ZrTiTe<sub>2</sub>Se<sub>2</sub>, two-dimensional crystal / DFT (LDA) / WF 5.20 eV
Nb (Im-3m), (001) surface, 9.8 Å film / DFT-PBEsol / WF 3.67 eV; vs lab value: work function = 4.02 eV (bcc, single crystal, (001) face)
HfSnSe4 (C2/m), sheet, 2 layers / PBE+D3(BJ) / WF 5.83 eV
orthorhombic NiSi (100) surface (Pnma, #62), 5.2 Å film / DFT-PBEsol / WF 4.96 eV; vs lab value: NiSi (Pnma): work function = 4.84 eV
tetragonal Ni<sub>2</sub>B (101) surface (I4/mcm, #140), 8.0 Å film / vdW-DF2 / WF 4.89 eV
ZrGeTe (P4/nmm), (100) surface, 9.6 Å film / DFT-PBE / WF 4.26 eV
fcc Pb (001) surface, 14.8 Å film / PW91 / WF 3.85 eV; vs lab value: Pb (Fm-3m): work function = 4.14 eV (photoelectric)
K2NiF4-type Sr<sub>2</sub>CrO<sub>4</sub> (001) surface, 12.5 Å film / DFT-PBE / WF 2.18 eV
orthorhombic Ga<sub>2</sub>AlSbAs<sub>2</sub> (100) surface (Imm2, #44), 6.2 Å film / RPBE (remark: doubtful) / WF 4.57 eV
trigonal RuCo<sub>2</sub> (0001) surface (P-3m1, #164), 6.2 Å film / vdW-DF-C09 / WF 4.95 eV
tetragonal PtNi<sub>4</sub>Al<sub>5</sub> (110) surface (P4/mmm, #123), 4.1 Å film / DFT-PBEsol / WF 4.89 eV
TiVC2 (P4/mmm), (110) surface, 10.5 Å film / DFT-PBEsol / WF 4.12 eV